Simulation summary

- Ni$_9$La$_2$Si (Cmmm, #65), neutral La vacancy, 36-atom cell, from the pure elements: r2SCAN+rVV10 formation energy E$_f$ 4.83 eV
- Nb4InSiC2 (P-6m2), neutral Si-on-In antisite, 32-atom cell, from the pure elements: SG4 (remark: doubtful: it includes the strain energy of another functional's geometry) formation energy E$_f$ 0.20 eV
- Ge$_3$SiC$_4$ (P$\bar{6}$m2, #187), neutral Ge self-interstitial, 32-atom cell, from the pure elements: DFT (LDA) (remark: doubtful: it includes the strain energy of another functional's geometry) formation energy E$_f$ -0.03 eV
- Ga$_2$IrBa (P6$_3$/mmc, #194), neutral Ir self-interstitial, 32-atom cell, from the pure elements: optB88-vdW (remark: doubtful: it includes the strain energy of another functional's geometry) formation energy E$_f$ 1.42 eV